Simulation summary

[r2SCAN meta-GGA] orthorhombic PtNbTa in #69, constrained to the TaNbCo lattice: ρ(300 K) = 47.4 uOhm cm